DFT results

monoclinic HfO2(-111) hydroxylated to 2.3 bridged and 2.3 terminal OH groups/nm², C atom (bonded to O and Ru; one of 3 alike) of intact adsorbed tricarbonyl(1,3-cyclohexadiene)ruthenium, surface coverage 0.76 nm⁻²; r²SCAN ΔSCF on r²SCAN+rVV10 geometries (remark: its lab check passed, but had no case like this; less sure, as electrons probably drifted into a level that the hole pulls down); core-level C 1s binding energy (from the vacuum level of the adsorbate-free surface, calibrated to one measured line) 292.83 eV
gaseous pyridine, C atom (bonded to H, N and C; one of 2 alike), isolated molecule; r²SCAN ΔSCF on r²SCAN+rVV10 geometries; core-level C 1s binding energy (from the vacuum level, calibrated to one measured line) 291.34 eV; core-level C 1s binding-energy shift (relative to C bonded to 4 H in gaseous CH4) 0.50 eV; initial-state part of the C 1s shift (relative to C bonded to 4 H in gaseous CH4) 1.67 eV; final-state (screening) part of the C 1s shift (relative to C bonded to 4 H in gaseous CH4) -1.17 eV
OH/H-terminated Si(100)-(2×1) (one of each per dimer, all OH on the same side of the dimer row), C atom (in CHF2; bonded to H and 2 F, and to O of the surface) of reacted CF2 (turned into CHF2 (with H from the slab, on O)), surface coverage 0.85 nm⁻²; HSE06 ΔSCF on r²SCAN+rVV10 geometries (remark: other products may be lower; less sure, as electrons probably drifted into a level that the hole pulls down); core-level C 1s binding energy (from the vacuum level of the adsorbate-free surface, calibrated to one measured line) 295.57 eV
amorphous SiO2 with 4.1 Si-CH3 per nm², C atom (in a molecule with no bond to the surface; bonded to 3 H and C; one of 4 alike) of intact adsorbed Hf(NEtMe)4, coverage 0.69 per nm²; PBEsol ΔSCF on r²SCAN+rVV10 geometries (remark: its lab check passed, but had no case like this; one small patch, and a learned potential made the glass); core-level C 1s binding energy (from the vacuum level of the adsorbate-free surface, calibrated to one measured line) 289.26 eV
uncovered (0001) face of ruthenium, C atom (in C6H13S; bonded to 2 H, C and S) of reacted HexSH (split into C6H13S (on Ru) and H (on Ru)), surface coverage 0.99 nm⁻²; RPBE ΔSCF on r²SCAN+rVV10 geometries (remark: its lab check passed, but had no case like this; other products may be lower); core-level C 1s binding energy (from the Fermi level, calibrated to one measured line) 284.86 eV
bare CoSi2(111) slab whose topmost trilayer is Si–Co–Si, C atom (bonded to H, N and C) of intact adsorbed pyrrole, surface coverage 0.91 nm⁻²; r²SCAN ΔSCF on r²SCAN+rVV10 geometries (remark: its lab check passed, but had no case like this); core-level C 1s binding energy (from the Fermi level, calibrated to one measured line) 285.09 eV
clean NiSi(010) (Pnma setting, b the shortest axis), C atom (in C3H9Si; bonded to 3 H and Si; one of 3 alike) of reacted SiMe3F (split into C3H9Si (on Si) and F (on Si)), surface coverage 0.89 nm⁻²; RPBE ΔSCF on r²SCAN+rVV10 geometries (remark: its lab check passed, but had no case like this; the thin slab distorts; the surface is metastable, as it has a lower form; other products may be lower); core-level C 1s binding energy (from the Fermi level, calibrated to one measured line) 283.69 eV
bare, unpassivated (110) RuAl, C atom (bonded to 3 H and C; one of 2 alike) of intact adsorbed HNEt2, surface coverage 1.00 nm⁻²; RPBE ΔSCF on r²SCAN+rVV10 geometries (remark: its lab check passed, but had no case like this); core-level C 1s binding energy (from the Fermi level, calibrated to one measured line) 284.93 eV
clean (0001)-oriented α-Al2O3 surface, C atom (bonded to 3 H and C; one of 6 alike) of intact adsorbed SiH2(NHtBu)2, surface coverage 0.73 nm⁻²; HSE06 ΔSCF on r²SCAN+rVV10 geometries (remark: its lab check passed, but had no case like this; partly dissociated, with a bond stretched by over 18%; a bond of the surface opens); core-level C 1s binding energy (from the vacuum level of the adsorbate-free surface, calibrated to one measured line) 289.74 eV
bare a-InGaZnO4, C atom (bonded to 3 H and C; C-C 1.53 Å; 0.6 Å above the adsorbate-free surface's top heavy atom) of intact adsorbed GaEt3, surface coverage 0.86 nm⁻²; HSE06 ΔSCF on r²SCAN+rVV10 geometries (remark: its lab check passed, but had no case like this; one small patch, and a learned potential made the glass; partly dissociated, with a bond stretched by over 18%; at best metastable, as a reacted form is lower); core-level C 1s binding energy (from the vacuum level of the adsorbate-free surface, calibrated to one measured line) 290.04 eV
bare β-Si3N4(0001), C atom (bonded to H and 2 C, and to Si of the surface) of intact adsorbed acetylacetone (enol), coverage 0.67 per nm²; PBEsol ΔSCF on r²SCAN+rVV10 geometries (remark: its lab check passed, but had no case like this; the surface is metastable, as it has a lower form; at best metastable, as a reacted form is lower); core-level C 1s binding energy (from the vacuum level of the adsorbate-free surface, calibrated to one measured line) 291.00 eV
bare Ir(111), C atom (in C4O4W; bonded to O and W; one of 4 alike) of the adsorbed product of the step W(CO)5* → W(CO)4* + CO* (earlier: W(CO)6 dissociates at its bond to CO), coverage 0.98 per nm²; r²SCAN ΔSCF on r²SCAN+rVV10 geometries (remark: its lab check passed, but had no case like this; the product may have lower forms); core-level C 1s binding energy (from the Fermi level, calibrated to one measured line) 285.39 eV